First-principles data

Within HSE06 hybrid DFT, a near-interface H_i at the GaN(1-100)/SiO2 interface (3.5 Å into the amorphous SiO2 from interface 2, bonded to 1 O at charge +1, bonded to 1 Si at charge -1) (remark: one site in one model; its depth differs with its charge; this method missed its lab check) is found to have a +1/-1 CTL relative to the GaN VBM of 3.00 eV, a thermodynamic transition level (+1/-1), energy below the conduction band edge of GaN of 0.21 eV, a +1/-1 CTL referenced to the VBM of amorphous SiO2 of 4.16 eV and an E_C − E_t (+1/-1, a-SiO2) of 3.31 eV.
Within HISS, C on Ga's site with added H near the interface of Al2O3 on GaN(0001) (3.3 Å into the GaN from interface 1, the Ga face, (0001), of GaN against Al2O3) (remark: one site in one model; a metastable level in HSE06; the passivant doesn't stay bonded at the defect; the same calculation in HSE06 missed its lab check) is found to have a +2/+1 CTL relative to the GaN VBM of 2.69 eV and a +1/0 CTL relative to the GaN VBM of 2.63 eV.
gallium vacancy near the heterointerface of pseudomorphic Al0.25Ga0.75N grown on GaN(0001) (4.2 Å into the GaN from interface 2, the N face, (000-1), of GaN against Al0.25Ga0.75N, at a site bonded to 4 N) was studied in r2SCAN meta-GGA (remark: one site in one model; the same calculation in HSE06 missed its lab check), where its 0/-1 CTL relative to the GaN VBM equals 0.95 eV, its -1/-2 CTL relative to the GaN VBM equals 1.34 eV and its -2/-3 CTL relative to the GaN VBM equals 1.76 eV.
an O vacancy with 2 N in place of 2 O beside it near the interface of Al2SiO5 on GaN(0001) (0.8 Å into the amorphous Al2SiO5 from interface 1, the Ga face, (0001), of GaN against Al2SiO5) was studied in r2SCAN meta-GGA (remark: one site in one model; a metastable level in HSE06; includes a wider rearrangement of the stack; its depth differs with its charge; the same calculation in HSE06 missed its lab check), where its +1/0 CTL relative to the GaN VBM equals 0.06 eV.